First-principles data

In the lab, unstrained TlCl (Pm-3m) shows a band gap of 3.22 eV (indirect). revPBE gives cubic TlCl (Fm-3m) (applied [110]–[001] shear of +2.25%) a calculated band gap of 2.91 eV.
GLLB-SC predicts that monoclinic CdZnW2O8 (P2) has a calculated band gap of 4.77 eV.
LDA gives Li8GeO6 (P63cm) (+3% uniaxial strain along [1-100]) a hole mass (harmonic mean over directions) of 2.213 m_e, an energy relative to the unstrained cell of 3.143 meV/atom and a uniaxial stress, positive in tension of 3.784 GPa.
r2SCAN gives rhombohedral RhCo (R-3m) a density of states within about 0.2 eV of the Fermi level of 1.057 states/eV per atom, a mean Fermi velocity of 4.143 10⁵ m/s, a spin polarisation near the Fermi level of -63.34 % and a largest spin moment on one atom of 2.150 μB.